Computed values

| formula | case | theory | remark | result |
|---|---|---|---|---|
| CH3OH* → CH3O* + H* on Mo(110) precovered with 10.7 O/nm² | 1.12 nm² of surface per periodic cell | harmonic transition-state theory on optB88-vdW//rev-vdW-DF2 | the same calculation in rev-vdW-DF2 missed its lab check on clean surfaces' barriers; the layer rearranges into a lower form than its reference; the layer has a lower arrangement that the search missed | log10 of the reverse reaction rate per site in s⁻¹ at unit coverages and 300 °C -3.4 |
| reaction H2* → 2 H* on Ru(10-15) precovered with 1.8 chd per nm² | 1.69 nm² cell, chd: 1,3-cyclohexadiene | harmonic transition-state theory on optB88-vdW//rev-vdW-DF2 | the same calculation in rev-vdW-DF2 missed its lab check on clean surfaces' barriers | log10 of the reverse reaction rate per site in s⁻¹ at unit coverages and 300 °C 7.5; log10 of the reactive sticking probability at 300 °C, assuming no blocking by the layer 0.0 |
| SiFI3* → SiI3* + F* on the Si/Ti-terminated C54-TiSi2(131) surface (lattice parameters a < b < c) | - | harmonic transition-state theory on RPBE//rev-vdW-DF2 | the path may rise further; it probably has a faster way to split; only an estimate, as no saddle converged | log10 of the reverse reaction rate per site in s⁻¹ at unit coverages and 300 °C -4.2; log10 of the reaction probability per gas-surface collision at 300 °C -1.2 |
| the reaction H2O2* → OOH* + H* on Rh(111) precovered with 3.0 PF3 per nm² | 1.01 nm² cell | harmonic transition-state theory on rev-vdW-DF2 | this method missed its lab check on clean surfaces' barriers; an adsorbed state may be short-lived; only an estimate, as no saddle converged; further bonds break past the saddle | log10 of the reverse reaction rate per site in s⁻¹ at unit coverages and 300 °C 6.5 |
| CH3CH(CH2)CH3(ads) → CH3C(CH2)CH3(ads) + H(ads) on θ-CuAl2(001) (Al termination, N precoverage 8.2 nm⁻²) | 1.46 nm² of surface per periodic cell | harmonic transition-state theory on optB88-vdW//rev-vdW-DF2 | the same calculation in rev-vdW-DF2 missed its lab check on clean surfaces' barriers; the surface itself rearranges; the layer rearranges into a higher form than its reference, and a lower one may exist; the layer rearranges into a lower form than its reference; the layer has a lower arrangement that the search missed; the search may have missed a lower arrangement of the layer; may include a further rebuilding of the surface | log10 of the reverse reaction rate per site in s⁻¹ at unit coverages and 300 °C 3.4 |
| CH3CH2OH* → CH3CHOH* + H* on Ir(111) precovered with 7.8 Cl/nm² | 1.03 nm² of surface per periodic cell | harmonic transition-state theory on r2SCAN+rVV10//rev-vdW-DF2 | the same calculation in rev-vdW-DF2 missed its lab check on clean surfaces' barriers; the search may have missed a lower arrangement of the layer; the barrier may be too low, as DFT didn't follow the whole path | log10 of the reverse reaction rate per site in s⁻¹ at unit coverages and 300 °C 11.8; log10 of the reactive sticking probability at 300 °C, assuming no blocking by the layer -5.9 |
| the reaction AlH(CH3)2* → AlH(CH3)* + CH3* on Al/Ni-terminated NiAl(110) precovered with 2.4 acac per nm² | 1.64 nm² cell, acac: acetylacetonate | harmonic transition-state theory on optB88-vdW//rev-vdW-DF2 | the same calculation in rev-vdW-DF2 missed its lab check on clean surfaces' barriers | log10 of the reverse reaction rate per site in s⁻¹ at unit coverages and 300 °C 5.8; log10 of the reactive sticking probability at 300 °C, assuming no blocking by the layer 0.0 |
| the reaction CH3C(CH2)CH3* → CH3C(CH)CH3* + H* on Mo/Si-terminated tetragonal MoSi2(110) | - | harmonic transition-state theory on RPBE//rev-vdW-DF2 | - | log10 of the reverse reaction rate per site in s⁻¹ at unit coverages and 300 °C 9.0; log10 of the reaction probability per gas-surface collision at 300 °C -11.2 |